reaction Ru(EtCp)(dmpd)* → Ru(dmpd)* + (EtCp)* on Ru(10-15) precovered with 5.9 O per nm², 1.69 nm² cell, dmpd: 2,4-dimethylpentadienyl | RPBE//rev-vdW-DF2 (remark: the barrier may be far too high, as the path may not begin at the reactant's lowest pose; the layer rearranges into a higher form than its reference, and a lower one may exist; the search may have missed a lower arrangement of the layer) | apparent activation barrier, referenced to the gas-phase reactant: 1.90 eV
the reaction AlH(CH3)2* → AlH(CH3)* + CH3* on Al-terminated Al3Ti(110) precovered with 10.0 Cl per nm², 1.4 nm² cell | RPBE//rev-vdW-DF2 (remark: the layer has a lower arrangement that the search missed; the surface itself rearranges; may include a further rebuilding of the surface; any barrier to entering the layer is left out; only an estimate, as no saddle converged) | apparent activation barrier, referenced to the gas-phase reactant: 0.96 eV
the reaction AlH3(N(CH3)3)* → AlH3* + N(CH3)3* on Rh(111) precovered with 1.3 hfac per nm², 1.57 nm² cell, hfac: hexafluoroacetylacetonate | optB88-vdW//rev-vdW-DF2 (remark: the same calculation in rev-vdW-DF2 missed its lab check on clean surfaces' barriers; only an estimate, as no saddle converged) | apparent activation barrier, referenced to the gas-phase reactant: -1.77 eV
reaction Mo(N(CH3)2)4* → Mo(CH3NCH2)(N(CH3)2)3* + H* on Si-terminated tetragonal MoSi2(112) precovered with 4.8 I per nm², 1.65 nm² cell | rev-vdW-DF2 (remark: this method missed its lab check on clean surfaces' barriers; the layer rearranges into a higher form than its reference, and a lower one may exist; any barrier to entering the layer is left out) | apparent activation barrier, referenced to the gas-phase reactant: -0.31 eV
the reaction Ti(N(CH3)2)3(Cp)* → Ti(N(CH3)2)3* + (Cp)* on Si-terminated C54-TiSi2(111) precovered with 13.2 H per nm², 1.82 nm² cell | RPBE//rev-vdW-DF2 (remark: the surface itself rearranges; counts from the reactant's rearranged layer; the top may be too high, as its layer is in a higher form than the reactant's; the search may have missed a lower arrangement of the layer; may include a further rebuilding of the surface) | apparent activation barrier, referenced to the gas-phase reactant: 2.52 eV
the reaction CH3CH2I* → C2H5* + I* on Mo(110) precovered with 1.7 PhEt per nm², 1.75 nm² cell, PhEt: ethylbenzene | r2SCAN+rVV10//rev-vdW-DF2 (remark: the same calculation in rev-vdW-DF2 missed its lab check on clean surfaces' barriers; a structure isn't fully relaxed; the search may have missed a lower arrangement of the layer; any barrier to entering the layer is left out) | apparent activation barrier, referenced to the gas-phase reactant: -1.31 eV
N<sub>2</sub>H<sub>4</sub>* dissociation to 2 NH<sub>2</sub>* on Ir(111) with 1.2 ethylcyclopentadienyl (EtCp) per nm², 1.61 nm² cell | optB88-vdW//rev-vdW-DF2 (remark: the same calculation in rev-vdW-DF2 missed its lab check on clean surfaces' barriers; any barrier to entering the layer is left out) | apparent activation barrier, referenced to the gas-phase reactant: -1.04 eV
reaction AlH3(N(CH3)3)* → AlH2(N(CH3)3)* + H* on Al/Sc-terminated Al3Sc(111) precovered with 2.5 Me-amd per nm², 2.03 nm² cell, Me-amd: N,N'-dimethylacetamidinate | rev-vdW-DF2 (remark: this method missed its lab check on clean surfaces' barriers; the layer rearranges into a higher form than its reference, and a lower one may exist) | apparent activation barrier, referenced to the gas-phase reactant: -0.99 eV
elementary step SiH<sub>2</sub>Cl<sub>2</sub>* → SiH<sub>2</sub>Cl* + Cl* on NiSi(111) (Ni/Si termination) precovered with 1.9 ethylcyclopentadienyl (EtCp) per nm², 1.54 nm² cell | RPBE//rev-vdW-DF2 (remark: any barrier to entering the layer is left out; only an estimate, as no saddle converged) | apparent activation barrier, referenced to the gas-phase reactant: 0.48 eV
reaction Co(iPr-dad)2* → Co(CH3CH(CH3)NCHCNCH(CH3)CH3)(iPr-dad)* + H* on Co/Si-terminated CoSi(100) precovered with 1.9 N(CH3)2 per nm², 1.56 nm² cell, iPr-dad: 1,4-diisopropyl-1,4-diazabutadiene | optB88-vdW//rev-vdW-DF2 (remark: the same calculation in rev-vdW-DF2 missed its lab check on clean surfaces' barriers; any barrier to entering the layer is left out) | apparent activation barrier, referenced to the gas-phase reactant: -1.11 eV
reaction Si2Cl6* → 2 SiCl3* on Si-terminated CoSi2(111) precovered with 3.4 acac per nm², 1.49 nm² cell, acac: acetylacetonate | optB88-vdW//rev-vdW-DF2 (remark: the same calculation in rev-vdW-DF2 missed its lab check on clean surfaces' barriers; the layer has a lower arrangement that the search missed; counts from the reactant's rearranged layer; the top may be too high, as its layer is in a higher form than the reactant's; the barrier may be too low, as DFT didn't follow the whole path) | apparent activation barrier, referenced to the gas-phase reactant: 0.29 eV
dissociation of adsorbed SiH<sub>2</sub>Cl<sub>2</sub> into SiH<sub>2</sub>Cl* and Cl* on Si-terminated NbSi<sub>2</sub>(10-12) bearing 7.8 CH<sub>3</sub> per nm², 1.53 nm² cell | r2SCAN+rVV10//rev-vdW-DF2 (remark: the same calculation in rev-vdW-DF2 missed its lab check on clean surfaces' barriers; the surface itself rearranges; the layer rearranges into a higher form than its reference, and a lower one may exist; may include a further rebuilding of the surface; any barrier to entering the layer is left out) | apparent activation barrier, referenced to the gas-phase reactant: 0.69 eV